DFT results

Pb3NiSr (space group I4mm, No. 107); DFT (PBEsol); volume 27 Å³ per atom
CuYbSb (space group P63/mmc, No. 194); BEEF-vdW (remark: doubtful); density of states within about 0.4 eV of the Fermi level 0.096 states/eV per atom